[LDA] C11b Cr2Al in I4/mmm, +2% uniaxial strain along [100], other dimensions held: density of states within about 0.2 eV of the Fermi level = 0.838 states/eV per atom, mean Fermi velocity = 2.754 10⁵ m/s, energy relative to the unstrained cell = 5.545 meV/atom, uniaxial stress, positive in tension = 7.325 GPa
[r2SCAN+D3(BJ)] Pt3TeS3Se2 in #8: density of states within about 0.2 eV of the Fermi level = 0.116 states/eV per atom